{"compound": "HfZrO4", "space_group": "Pc, No. 7", "system": "N on the O site (N_O), on the O site with 1 Hf + 2 Zr neighbours at a mean 2.11 Å, net spin 0 μB at charge +3 and 1 μB at charge +2, in a metastable form at charge +2", "method": "HSE06 + one-dimensional multiphonon theory", "remark": "it has rearranged away from the named sites; a lower electronic state was found; the carrier changes its orbital on the way; one vibration describes it poorly; the host also self-traps holes; such values missed their lab check badly, and real capture can be far faster", "direct MPE hole capture cross section at 300 K (initial charge +2) [cm²]": 8.4e-20, "direct MPE hole capture cross section at 150 K (initial charge +2) [cm²]": 6.1e-22, "direct MPE hole capture cross section at 450 K (initial charge +2) [cm²]": 8.9e-19, "nonradiative hole capture coefficient at 300 K, direct multiphonon emission, for a centre initially in charge state +2 [cm³/s]": 6.2e-13, "apparent activation energy E_σ for hole capture at charge +2, from the cross-section near 300 K [eV]": 0.17}
{"compound": "CH3CH2OH* → CH3CH2O* + H* on Ir(111) already carrying 2.9 × 10¹⁴ PF3/cm²", "system": "1.03 nm² cell", "method": "harmonic transition-state theory on r2SCAN+rVV10//rev-vdW-DF2", "remark": "the same calculation in rev-vdW-DF2 missed its lab check on clean surfaces' barriers; any barrier to entering the layer is left out", "common logarithm of the reaction probability per surface collision from the gas phase at 300 °C, layer blocking not included": -0.6}